Calculated properties

A-lanthana, nitrogen–vacancy defect pair (N_O–v_La), charge +1, spin 1/2, on the O site with 4 La at a mean 2.39 Å, about C1 symmetry by DD-PBE0 on HSE06 geometries → total spin-up minus spin-down population of the La atoms 0.02 electrons, total spin-up minus spin-down population of the N atoms 0.66 electrons, total spin-up minus spin-down population of the O atoms 0.32 electrons
monoclinic zirconium dioxide [P2₁/c], zirconium-site lanthanum, charge 0, spin 1/2, about C1 symmetry by PBEsol on HSE06 geometries (remark: a lower, rearranged state exists) → total spin-up minus spin-down population of the La atoms 0.03 electrons, total spin-up minus spin-down population of the O atoms 0.99 electrons, total spin-up minus spin-down population of the Zr atoms -0.02 electrons